At the PBE0-D3(BJ)//ωB97X-D3(BJ) level, the gas-phase reaction MoOF4 + cyclo[CH2SiH2CH2SiH2] → MoO(CH2SiH2CH2SiH2F)F3 (second reactant: a molecular model of a carbosilane ring of two Si; surface modeled: a low-k organosilicate) (remark: not checked against measurements) shows a reaction enthalpy at 298 K of -109.7 kJ/mol.